First-principles data

ordered CsAgZn<sub>0.5</sub>Hg<sub>0.5</sub>Se<sub>2</sub> (C222) by hybrid DFT (HSE06) (remark: doubtful: the cell and its end members may not have kept one structure) => ΔE<sub>mix</sub> vs. I-4m2 CsAgHgSe<sub>2</sub> and I-4m2 CsAgZnSe<sub>2</sub> -8.403 meV per atom